Calculated properties

When MgPdAu6 (100) (I4/mmm, No. 139) (10.0 Å thick layer) is calculated with HSE06, the vacuum work function is 4.70 eV. We ran PBEsol on Se-site As (next to 3 Cr and 1 In) in InCr4CoSe8 (I-4m2, No. 119) (1 in every 16 substituted) and found that its substitutional energy is 0.78 eV.